Computed values

Formula & Space group & System & Functional & E_f [eV/atom] \\
\hline
Co3Si (cobalt silicide) & Pm-3m & - & PBE & -0.25 \\
Th2Ni7RhP (thorium nickel rhodium phosphide) & Amm2 & - & r2SCAN & -0.61 \\
Rh2TlSi (rhodium thallium silicide) & Pmmn & - & r2SCAN & -0.51 \\
HeZr6Al2 & Fm-3m & no spin & r2SCAN & 0.06 \\
Li2TiF6 & P-31m & - & r2SCAN & -3.51 \\
AgMgVO4 (silver magnesium vanadium oxide) & Pnma & - & r²SCANh & -2.24 \\
NaYPo2 & R-3m & - & r²SCAN+rVV10 & -1.29 \\
Ca2(PF6)2ClF & P-1 & - & r2SCAN & -3.16 \\